Calculated properties

We ran r2SCAN+rVV10 on wurtzite AlN with 25% Fe on the cation sublattice (stress-free, one quasi-random Al36Fe12N48 cell) (remark: this method missed its lab check; the gap is narrow, which makes responses unsure; an electronic state is unsure) and found that its ε∞ perpendicular to c is 5.27 and its high-frequency dielectric constant parallel to the c axis is 5.59.